Within HSE06, In3AsS2 (#71) (on the lattice of Sc3AsS2) is found to have a lowest optical phonon frequency at Γ (imaginary shown as negative) of 74.23 cm⁻¹.
YSi2 (yttrium disilicide) (#139) was studied in LDA, where its lowest optical phonon frequency at Γ (imaginary shown as negative) equals 183.9 cm⁻¹.
c-trizirconium tetranitride (-1% biaxial strain in the (001) plane) was studied in r2SCAN, where its lowest optical phonon frequency at Γ (imaginary shown as negative) equals 132.6 cm⁻¹.
MgSnO3 (magnesium metastannate) (#11) (-1.6% uniaxial strain along [010]) was studied in BEEF-vdW, where its lowest optical phonon frequency at Γ (imaginary shown as negative) equals 89.92 cm⁻¹.
Within r2SCAN, NaS (disodium disulfide) (#2) (on the lattice of NaSe) is found to have a lowest optical phonon frequency at Γ (imaginary shown as negative) of 91.70 cm⁻¹, an average ε∞ of 3.226 and an isotropically averaged refractive index n(λ → ∞) of 1.796.
Hg2Cd4STe5 (#156) (+2% biaxial strain in the (0001) plane, other dimensions held) was studied in PBEsol, where its lowest optical phonon frequency at Γ (imaginary shown as negative) equals 15.01 cm⁻¹.
Within SevenNet-l3i5+D3(BJ) (machine-learned potential), BeSe (P-3m1) is found to have a lowest optical phonon frequency at Γ (imaginary shown as negative) of 80.97 cm⁻¹.
Al2B3N5 (Imm2) (-2% biaxial strain in the (001) plane) was studied in PBEsol, where its lowest optical phonon frequency at Γ (imaginary shown as negative) equals 235.8 cm⁻¹, its mean κ_lat (T = 300 K) equals 129.2 W/mK and its mean phonon thermal conductivity κph at 300 K, excluding phonon-isotope scattering equals 134.4 W/mK.
CaAs2O6 (#12) was studied in r2SCAN, where its lowest optical phonon frequency at Γ (imaginary shown as negative) equals -181.8 cm⁻¹, its average ε∞ equals 2.969 and its isotropically averaged refractive index n(λ → ∞) equals 1.723. Experiment gives CaAs2O6 (P-31m) a refractive index of 1.635 (at 589 nm, greatest principal value).
In3GaAl2As6 (P-4m2) was studied in PBEsol, where its lowest optical phonon frequency at Γ (imaginary shown as negative) equals 42.54 cm⁻¹, its mean κ_lat (T = 300 K) equals 15.63 W/mK, its κph(300 K) perpendicular to the c axis equals 17.72 W/mK, its c-axis phonon thermal conductivity κph at T = 300 K equals 11.46 W/mK and its mean phonon thermal conductivity κph at 300 K, excluding phonon-isotope scattering equals 15.67 W/mK.
L10 AuCu (P4/mmm) (+1% uniaxial strain along [110]) was studied in HSE06, where its lowest optical phonon frequency at Γ (imaginary shown as negative) equals 132.0 cm⁻¹.
CuGeP2 (I-42d) (+2% biaxial strain in the (001) plane, other dimensions held) was studied in PBEsol, where its lowest optical phonon frequency at Γ (imaginary shown as negative) equals 101.6 cm⁻¹.
Within PBEsol, Zr2N2Se (#194) (-0.5% biaxial strain in the (0001) plane) is found to have a lowest optical phonon frequency at Γ (imaginary shown as negative) of 74.46 cm⁻¹.
Zr2Te (P63/mmc) was studied in PET-OMat-S (machine-learned potential), where its lowest optical phonon frequency at Γ (imaginary shown as negative) equals 70.63 cm⁻¹.
SnHfMg4O8 (#216) was studied in PET-OMat-S (machine-learned potential), where its lowest optical phonon frequency at Γ (imaginary shown as negative) equals 128.6 cm⁻¹, its mean κ_lat (T = 300 K) equals 13.38 W/mK and its mean phonon thermal conductivity κph at 300 K, excluding phonon-isotope scattering equals 13.61 W/mK.
Within r2SCAN, FeMnO3 (#146) is found to have a lowest optical phonon frequency at Γ (imaginary shown as negative) of 148.2 cm⁻¹.
Mo4NbV (#164) was studied in PET-OMat-S (machine-learned potential), where its lowest optical phonon frequency at Γ (imaginary shown as negative) equals 180.4 cm⁻¹.
Within r2SCAN, Zn2OS (#8) is found to have a lowest optical phonon frequency at Γ (imaginary shown as negative) of 75.71 cm⁻¹.
ZnO (zinc(II) oxide) (#156) (+2.4% biaxial strain in the (0001) plane) was studied in r2SCAN, where its lowest optical phonon frequency at Γ (imaginary shown as negative) equals 59.92 cm⁻¹.
Within PBEsol, Al5P3AsSb (#160) is found to have a lowest optical phonon frequency at Γ (imaginary shown as negative) of 45.65 cm⁻¹ and a κph(300 K) perpendicular to the c axis of 28.95 W/mK.
Mo2Nb (#63) (at 2 GPa) was studied in SevenNet-l3i5 (machine-learned potential), where its lowest optical phonon frequency at Γ (imaginary shown as negative) equals 120.1 cm⁻¹.
Al3InP2As2 (#160) (+1% biaxial strain in the (0001) plane) was studied in r2SCAN, where its lowest optical phonon frequency at Γ (imaginary shown as negative) equals 55.13 cm⁻¹, its average ε∞ equals 8.362, its isotropically averaged refractive index n(λ → ∞) equals 2.892 and its birefringence Δn (ne − no) equals 0.001.
WMo3SSe7 (P3m1) (at 3 GPa) was studied in r²SCAN+D3(BJ), where its lowest optical phonon frequency at Γ (imaginary shown as negative) equals 23.44 cm⁻¹.
AgAuHgSiSeTe3 (P1) was studied in PET-OMAD-S (machine-learned potential), where its lowest optical phonon frequency at Γ (imaginary shown as negative) equals 20.94 cm⁻¹.